Computed values

crystal  symmetry  system  theory  remark  magnetization M [μB per atom]  experiment
RuBiFe<sub>2</sub>O<sub>6</sub>  No. 146  -  GGA-PBEsol  doubtful  0.1  -
ZrCrN<sub>2</sub>  No. 123  in the ZrTiN<sub>2</sub> lattice  GGA-PBE  -  0.7  -
Bi<sub>2</sub>RuAlO<sub>6</sub>  No. 225  4 GPa  GGA-PBE  doubtful  0.0  -
CdCl2-type NiCl2  R-3m  -  PBE+D3(BJ)  -  0.7  -
Cs<sub>2</sub>AgCrCl<sub>6</sub>  No. 164  -2% [11-20] uniaxial strain  HSE  -  0.3  -
CoFe  Amm2  -1.5% uniaxial strain along [001]  GGA-PBEsol  -  2.2  unstrained CoFe (CuZn type, Pm-3m): saturation moment per atom = 2.35 μB (0 K, ordered state)
MnFe<sub>3</sub>N  No. 221  uniaxial ε_[110] = -3%, ε<sub>⊥</sub> = 0  LDA  -  1.8  -
CaNi<sub>2</sub>SbBi  No. 129  -  GGA-PBE  -  0.0  -
CrVO<sub>4</sub> (chromium vanadate)  No. 65  -  LDA  -  0.5  -
K<sub>2</sub>MnS<sub>2</sub>  No. 72  uniaxial ε_[100] = +1.6%, ε<sub>⊥</sub> = 0  GGA-PBEsol  -  1.0  -
K2CoV2O7  P-421m  -  PBE+U  -  0.2  -
KNaFeF<sub>4</sub>  No. 107  12 GPa  r²SCAN  -  0.0  -
manganous carbonate  No. 167  under an applied pressure of 5 GPa  GGA-PBEsol  -  1.0  -
FeOCl (iron oxychloride)  No. 13  +1% [100] uniaxial strain  LDA  -  0.0  -
FeCo<sub>2</sub>Pt  No. 25  +2.4% [010] uniaxial strain  GGA-PBEsol  -  1.6  -
CsCl-type cobalt monosilicide  -  -  GGA-PBEsol  -  0.2  -